Calculations on CaCu₄In in F4̄3m (-0.75% strain applied along the [001] axis) with PBEsol (remark: without LO-TO splitting) yield a maximum zone-center phonon frequency (no LO-TO splitting) of 262 cm-1.